{"compound": "molybdenum deposition via MoBr4(g) + 2 H2(g) → Mo(s) + 4 HBr(g)", "method": "r2SCAN+rVV10//rev-vdW-DF2", "remark": "this method missed its lab check, putting depositions too far uphill", "reaction energy (electronic) [eV]": 1.23, "reaction Gibbs energy at 200 °C with all gaseous species at partial pressures of 1 bar [eV]": 0.58, "reaction Gibbs energy at 300 °C with all gaseous species at partial pressures of 1 bar [eV]": 0.45, "reaction Gibbs energy at 400 °C with all gaseous species at partial pressures of 1 bar [eV]": 0.33}